## HfZr4Cu in P4/mmm
PBEsol results
min. optical phonon freq. at Γ (imag. as negative): 59.71 cm-1

## AlGa3PAs3 in Pmm2, uniaxial [010] strain of -0.75%
PBEsol results
min. optical phonon freq. at Γ (imag. as negative): 66.65 cm-1

## InLi2O2F in P-3m1
PET-OMAD-S (machine-learned potential) results
min. optical phonon freq. at Γ (imag. as negative): 105.5 cm-1

## CrMn2Ni in Fm-3m, +1.2% biaxial strain in the (001) plane
r²SCAN results
min. optical phonon freq. at Γ (imag. as negative): 148.3 cm-1

## Ni3Mo in Pmmm
MACE-MPA-0 (machine-learned potential) results
min. optical phonon freq. at Γ (imag. as negative): 73.77 cm-1

## PdSb2 in Pnnm, -1.2% uniaxial strain along [010]
PBEsol results
min. optical phonon freq. at Γ (imag. as negative): 69.33 cm-1

## Ti4Ag in I4/mmm
PET-OMat-S (machine-learned potential) results
min. optical phonon freq. at Γ (imag. as negative): 92.65 cm-1

## In2AlCo4Ge in Pmmm, +3% equibiaxial strain in (001)
PBEsol results
min. optical phonon freq. at Γ (imag. as negative): 42.23 cm-1

## RbMgCsF4 in I4mm
r2SCAN+D3(BJ) results
min. optical phonon freq. at Γ (imag. as negative): 74.36 cm-1
mean high-frequency relative permittivity: 2.210
orientationally averaged refractive index in the long-wavelength limit: 1.487
double refraction (n_e − n_o): -0.010

## ZnAgNiY in R3m
HSE06 results
min. optical phonon freq. at Γ (imag. as negative): 93.89 cm-1

## Ga4As2BiP in I-4
vdW-DF2 results
min. optical phonon freq. at Γ (imag. as negative): 55.03 cm-1

## Ga4N2PAs in I-42m
r²SCAN results
min. optical phonon freq. at Γ (imag. as negative): 119.2 cm-1
isotropic average of the lattice thermal conductivity tensor at 300 K: 26.08 W/(m K)
300 K lattice thermal conductivity (LTC) transverse to the c axis: 26.27 W/(m K)
c-axis lattice thermal conductivity at 300 K: 25.70 W/(m K)
average lattice thermal conductivity of the isotopically pure crystal at 300 K: 26.54 W/(m K)

## NbTaCN in Pmm2
PBEsol results
min. optical phonon freq. at Γ (imag. as negative): 166.9 cm-1
electron-phonon coupling constant λ: 0.421
electronic mean free path at T = 300 K: 5.315 nm

## Cs2TiBr4Cl2 in I4/mmm
optB88-vdW results
min. optical phonon freq. at Γ (imag. as negative): 41.47 cm-1

## Zn3CdSe3Te in Pmm2, uniaxial [010] strain of +2.4%
PBEsol results
min. optical phonon freq. at Γ (imag. as negative): 45.10 cm-1

## CrHfN in P4/nmm
HISS results
min. optical phonon freq. at Γ (imag. as negative): 104.7 cm-1

## Nb2CSb MAX phase in P63/mmc
HSE06 results
min. optical phonon freq. at Γ (imag. as negative): 92.03 cm-1

## WZr2 in C2/m, cell parameters taken from Ti2W
PBEsol results
min. optical phonon freq. at Γ (imag. as negative): 94.03 cm-1

## VTaSr3O8 in R3m, cell parameters taken from Sr3VAsO8
r²SCAN results
min. optical phonon freq. at Γ (imag. as negative): -143.1 cm-1
mean high-frequency relative permittivity: 3.582
orientationally averaged refractive index in the long-wavelength limit: 1.893
double refraction (n_e − n_o): 0.024

## Ba4CaTe5 in I4/mmm, +1.6% biaxial strain in the (110) plane
r²SCAN results
min. optical phonon freq. at Γ (imag. as negative): 20.73 cm-1

## Ga3InSb3As in Pmm2, uniaxial [100] strain of +1.5%
r²SCAN results
min. optical phonon freq. at Γ (imag. as negative): 44.35 cm-1

## B4P3Sb in Amm2
PBEsol results
min. optical phonon freq. at Γ (imag. as negative): 126.5 cm-1
isotropic average of the lattice thermal conductivity tensor at 300 K: 163.3 W/(m K)
average lattice thermal conductivity of the isotopically pure crystal at 300 K: 185.9 W/(m K)

## Cr2FeS4 in C2/m, -2.4% equibiaxial strain in (001)
SevenNet-0 (machine-learned potential) results
min. optical phonon freq. at Γ (imag. as negative): 90.85 cm-1

## Pt2Hf2Ca in I4/mmm
PBEsol results
min. optical phonon freq. at Γ (imag. as negative): 107.8 cm-1